Simulation summary

Within r2SCAN, ZrNiRuGa (space group F-43m) is found to have an unscreened plasma frequency of 3.92 eV, a Fermi-surface rms average of v_F of 3.84 ×10⁵ m/s, an interconnect figure of merit ρλ of 13.3 ×10⁻¹⁶ Ω m² and a spin polarization P of the electric current of 40 %.

Within r2SCAN, HfTiRu (space group Imma) is found to have an unscreened plasma frequency of 2.96 eV, a Fermi-surface rms average of v_F of 2.55 ×10⁵ m/s, an interconnect figure of merit ρλ of 16.3 ×10⁻¹⁶ Ω m², a lowest Drude plasma frequency of 2.62 eV, a largest intraband plasma frequency of 3.31 eV and a resistivity × MFP along the best axis of 13.6 ×10⁻¹⁶ Ω m².

TiFeNiZn (space group F-43m) was studied in r2SCAN, where its unscreened plasma frequency equals 1.90 eV, its Fermi-surface rms average of v_F equals 1.79 ×10⁵ m/s and its interconnect figure of merit ρλ equals 27.3 ×10⁻¹⁶ Ω m².

LiNd₂Si₂ (space group P4/mbm) was studied in r2SCAN, where its unscreened plasma frequency equals 1.97 eV, its Fermi-surface rms average of v_F equals 2.67 ×10⁵ m/s, its interconnect figure of merit ρλ equals 39.6 ×10⁻¹⁶ Ω m², its lowest Drude plasma frequency equals 1.97 eV, its largest intraband plasma frequency equals 1.98 eV and its resistivity × MFP along the best axis equals 37.4 ×10⁻¹⁶ Ω m².

Cu₆CoO₈ (space group Fm-3m) was studied in r2SCAN+U, where its unscreened plasma frequency equals 1.77 eV, its Fermi-surface rms average of v_F equals 2.47 ×10⁵ m/s, its interconnect figure of merit ρλ equals 44.2 ×10⁻¹⁶ Ω m² and its spin polarization P of the electric current equals 100 %.

BaAg2SnAs (space group I4mm) was studied in r2SCAN+rVV10, where its unscreened plasma frequency equals 3.99 eV, its Fermi-surface rms average of v_F equals 7.67 ×10⁵ m/s, its interconnect figure of merit ρλ equals 24.3 ×10⁻¹⁶ Ω m², its lowest Drude plasma frequency equals 3.46 eV, its largest intraband plasma frequency equals 4.24 eV and its resistivity × MFP along the best axis equals 22.5 ×10⁻¹⁶ Ω m².

Bi₂PtIrO₈ (space group P2/m) was studied in r2SCAN, where its unscreened plasma frequency equals 2.65 eV, its Fermi-surface rms average of v_F equals 4.72 ×10⁵ m/s, its interconnect figure of merit ρλ equals 34.7 ×10⁻¹⁶ Ω m², its lowest Drude plasma frequency equals 0.85 eV, its largest intraband plasma frequency equals 4.03 eV and its resistivity × MFP along the best axis equals 15.8 ×10⁻¹⁶ Ω m².

Within r2SCAN, VMnFe₁₄ (space group Cmmm) is found to have an unscreened plasma frequency of 4.49 eV, a Fermi-surface rms average of v_F of 3.80 ×10⁵ m/s, an interconnect figure of merit ρλ of 11.3 ×10⁻¹⁶ Ω m², a lowest Drude plasma frequency of 4.37 eV, a largest intraband plasma frequency of 4.60 eV and a resistivity × MFP along the best axis of 10.0 ×10⁻¹⁶ Ω m².

Ti3Ag2In3 (space group Immm) was studied in r2SCAN, where its unscreened plasma frequency equals 2.19 eV, its Fermi-surface rms average of v_F equals 2.76 ×10⁵ m/s, its interconnect figure of merit ρλ equals 30.5 ×10⁻¹⁶ Ω m², its lowest Drude plasma frequency equals 1.57 eV, its largest intraband plasma frequency equals 2.56 eV and its resistivity × MFP along the best axis equals 24.3 ×10⁻¹⁶ Ω m².

Y₂Ni₄CuAs₃ (space group P-4m2) was studied in r2SCAN, where its unscreened plasma frequency equals 3.63 eV, its Fermi-surface rms average of v_F equals 4.01 ×10⁵ m/s, its interconnect figure of merit ρλ equals 16.0 ×10⁻¹⁶ Ω m², its lowest Drude plasma frequency equals 2.50 eV, its largest intraband plasma frequency equals 4.07 eV and its resistivity × MFP along the best axis equals 12.7 ×10⁻¹⁶ Ω m².

Within r2SCAN, BaCu₅Au₇ (space group Imm2) is found to have an unscreened plasma frequency of 4.21 eV, a Fermi-surface rms average of v_F of 7.15 ×10⁵ m/s, an interconnect figure of merit ρλ of 21.4 ×10⁻¹⁶ Ω m², a lowest Drude plasma frequency of 3.54 eV, a largest intraband plasma frequency of 4.61 eV and a resistivity × MFP along the best axis of 18.9 ×10⁻¹⁶ Ω m².

Ca₂Zn₂Al₃ (space group C2/m) was studied in r2SCAN, where its unscreened plasma frequency equals 4.60 eV, its Fermi-surface rms average of v_F equals 6.11 ×10⁵ m/s, its interconnect figure of merit ρλ equals 15.3 ×10⁻¹⁶ Ω m², its lowest Drude plasma frequency equals 4.05 eV, its largest intraband plasma frequency equals 5.07 eV and its resistivity × MFP along the best axis equals 12.3 ×10⁻¹⁶ Ω m².

Within r2SCAN, Mg2Zn2Ga7 (space group C2/m) is found to have an unscreened plasma frequency of 6.45 eV, a Fermi-surface rms average of v_F of 9.85 ×10⁵ m/s, an interconnect figure of merit ρλ of 12.6 ×10⁻¹⁶ Ω m², a lowest Drude plasma frequency of 5.38 eV, a largest intraband plasma frequency of 6.94 eV and a resistivity × MFP along the best axis of 11.3 ×10⁻¹⁶ Ω m².

Ca₂PdP₃ (space group P2₁/c) was studied in r2SCAN, where its unscreened plasma frequency equals 1.88 eV, its Fermi-surface rms average of v_F equals 2.65 ×10⁵ m/s, its interconnect figure of merit ρλ equals 40.2 ×10⁻¹⁶ Ω m², its lowest Drude plasma frequency equals 1.31 eV, its largest intraband plasma frequency equals 2.40 eV and its resistivity × MFP along the best axis equals 28.1 ×10⁻¹⁶ Ω m².

Within r2SCAN, ScFe₄In (space group F-43m) is found to have an unscreened plasma frequency of 3.11 eV, a Fermi-surface rms average of v_F of 2.55 ×10⁵ m/s, an interconnect figure of merit ρλ of 16.4 ×10⁻¹⁶ Ω m² and a spin polarization P of the electric current of 58 %.

SrY₂Ge₂ (space group P4/mbm) was studied in r2SCAN, where its unscreened plasma frequency equals 1.76 eV, its Fermi-surface rms average of v_F equals 3.05 ×10⁵ m/s, its interconnect figure of merit ρλ equals 50.1 ×10⁻¹⁶ Ω m², its lowest Drude plasma frequency equals 1.70 eV, its largest intraband plasma frequency equals 1.79 eV and its resistivity × MFP along the best axis equals 49.8 ×10⁻¹⁶ Ω m².

Within r2SCAN, CaLaPt (space group P4/mmm) is found to have an unscreened plasma frequency of 3.66 eV, a Fermi-surface rms average of v_F of 4.95 ×10⁵ m/s, an interconnect figure of merit ρλ of 20.0 ×10⁻¹⁶ Ω m², a lowest Drude plasma frequency of 2.67 eV, a largest intraband plasma frequency of 4.07 eV and a resistivity × MFP along the best axis of 16.5 ×10⁻¹⁶ Ω m².

CaIrIn4 (space group Pmma) was studied in r2SCAN, where its unscreened plasma frequency equals 3.54 eV, its Fermi-surface rms average of v_F equals 7.36 ×10⁵ m/s, its interconnect figure of merit ρλ equals 30.3 ×10⁻¹⁶ Ω m², its lowest Drude plasma frequency equals 2.97 eV, its largest intraband plasma frequency equals 4.30 eV and its resistivity × MFP along the best axis equals 20.8 ×10⁻¹⁶ Ω m².

Within r2SCAN, YCd3 (space group Fm-3m) is found to have an unscreened plasma frequency of 5.39 eV, a Fermi-surface rms average of v_F of 9.07 ×10⁵ m/s and an interconnect figure of merit ρλ of 15.5 ×10⁻¹⁶ Ω m².

Within r2SCAN, Sc₂ZnGe₂ (space group P4/mbm) is found to have an unscreened plasma frequency of 3.11 eV, a Fermi-surface rms average of v_F of 4.48 ×10⁵ m/s, an interconnect figure of merit ρλ of 24.4 ×10⁻¹⁶ Ω m², a lowest Drude plasma frequency of 3.06 eV, a largest intraband plasma frequency of 3.14 eV and a resistivity × MFP along the best axis of 22.3 ×10⁻¹⁶ Ω m².

NiCu (space group Pnma) was studied in r2SCAN, where its unscreened plasma frequency equals 4.95 eV, its Fermi-surface rms average of v_F equals 2.86 ×10⁵ m/s, its interconnect figure of merit ρλ equals 9.54 ×10⁻¹⁶ Ω m², its lowest Drude plasma frequency equals 4.64 eV, its largest intraband plasma frequency equals 5.23 eV and its resistivity × MFP along the best axis equals 8.11 ×10⁻¹⁶ Ω m².

HfZr₅Zn₆ (space group Cmmm) was studied in r2SCAN, where its unscreened plasma frequency equals 1.95 eV, its Fermi-surface rms average of v_F equals 4.11 ×10⁵ m/s, its interconnect figure of merit ρλ equals 55.3 ×10⁻¹⁶ Ω m², its lowest Drude plasma frequency equals 1.93 eV, its largest intraband plasma frequency equals 1.97 eV and its resistivity × MFP along the best axis equals 53.7 ×10⁻¹⁶ Ω m².

Zr₂Ni₆Cu (space group C2/m) was studied in r2SCAN, where its unscreened plasma frequency equals 3.14 eV, its Fermi-surface rms average of v_F equals 2.64 ×10⁵ m/s, its interconnect figure of merit ρλ equals 14.3 ×10⁻¹⁶ Ω m², its lowest Drude plasma frequency equals 2.87 eV, its largest intraband plasma frequency equals 3.55 eV and its resistivity × MFP along the best axis equals 11.5 ×10⁻¹⁶ Ω m².

Within r2SCAN, FeCr2Te4 (space group C2/m) is found to have an unscreened plasma frequency of 1.76 eV, a Fermi-surface rms average of v_F of 3.07 ×10⁵ m/s, an interconnect figure of merit ρλ of 64.4 ×10⁻¹⁶ Ω m², a lowest Drude plasma frequency of 1.57 eV, a largest intraband plasma frequency of 1.86 eV and a resistivity × MFP along the best axis of 51.0 ×10⁻¹⁶ Ω m².